Calculated properties

Task: estimate the r2SCAN meta-GGA result for a neutral silver monovacancy (VAg) in SrLaAg2Ge2 (P-3m1) (simulation box of 24 atoms).
Answer: DOS within ~0.4 eV of EF 0.611 states/eV per atom

Task: estimate the r2SCAN meta-GGA result for Co8LiZn3Ge4 (I4/mmm).
Answer: DOS within ~0.4 eV of EF 0.479 states/eV per atom and mixing energy relative to Co2ZnGe and Co2LiGe in the P4/mmm structure -31.52 meV/atom

Task: estimate the HSE06 hybrid DFT result for a magnesium dopant on an indium site (MgIn) in La3RuIn (R3c) (1 of 6 replaced).
Answer: DOS within ~0.4 eV of EF 0.590 states/eV per atom

Task: estimate the r2SCAN+rVV10 result for Ti3GaN2 (P63/mmc).
Answer: DOS within ~0.4 eV of EF 0.465 states/eV per atom

Q: What does HSE06 hybrid DFT give for a tin dopant on a germanium site (SnGe) (site 2 of 5) in Ge5Si2C9 (P1) (1 of 15 replaced)?
A: The DOS within ~0.4 eV of EF is 0.113 states/eV per atom.

Q: What does r2SCAN+rVV10 give for a palladium dopant on a platinum site (PdPt) in L12 Fe3Pt (1 of 8 replaced)?
A: The DOS within ~0.4 eV of EF is 0.844 states/eV per atom, the spin polarization near the Fermi level is -74.76 %, the total spin moment per cell is 74.33 Bohr magnetons and the maximum spin magnetic moment on a single atom is 3.080 Bohr magnetons.

Task: estimate the DFT (PBEsol) result for a neutral Pd vacancy (site 5 of 5) in TiPd12Sn3 (P4/mmm) (32-atom cell).
Answer: DOS within ~0.4 eV of EF 0.339 states/eV per atom

Task: estimate the HSE06 hybrid DFT result for La2Ir3PtSn4 (P-4m2).
Answer: DOS within ~0.4 eV of EF 0.516 states/eV per atom

Q: What does r2SCAN meta-GGA give for a neutral scandium-on-yttrium antisite (ScY) in La3Y2ScTe6 (C2/m) (simulation box of 36 atoms)?
A: The DOS within ~0.4 eV of EF is 0.686 states/eV per atom.

Task: estimate the HSE06 hybrid DFT result for a neutral vanadium-on-iron antisite in V2MoFe (P4/mmm) (simulation box of 32 atoms).
Answer: DOS within ~0.4 eV of EF 0.366 states/eV per atom

Task: estimate the DFT (PBEsol) result for a thallium dopant on a gallium site (Tl(Ga)) in VGa2Al8 (P-1) (1 of 6 replaced).
Answer: DOS within ~0.4 eV of EF 0.436 states/eV per atom

Q: What does DFT-LDA give for auricupride (AuCu3)?
A: The DOS within ~0.4 eV of EF is 0.293 states/eV per atom.

Task: estimate the r2SCAN meta-GGA result for a neutral strontium-on-aluminum antisite (SrAl) in SrLa2AlO (P4/mmm) (simulation box of 30 atoms).
Answer: DOS within ~0.4 eV of EF 0.674 states/eV per atom

Q: What does r2SCAN meta-GGA give for LiAgMn2TiSe6 (P312)?
A: The DOS within ~0.4 eV of EF is 0.339 states/eV per atom, the spin polarization near the Fermi level is 90.36 %, the maximum spin magnetic moment on a single atom is 4.163 Bohr magnetons and the mixing energy relative to Ag2Mn2TiSe6 and Li2Mn2TiSe6 in the P-31m structure is -5.551 meV/atom.

Q: What does r2SCAN+D4 give for a neutral fluorine monovacancy (VF) in CuF3 (Im-3) (simulation box of 32 atoms)?
A: The DOS within ~0.4 eV of EF is 0.398 states/eV per atom.

Task: estimate the LDA (VWN) result for a silicon dopant on a germanium site (SiGe) (12-fold site) in LaGe3 (R-3m) (11.1% Si substitution).
Answer: DOS within ~0.4 eV of EF 0.443 states/eV per atom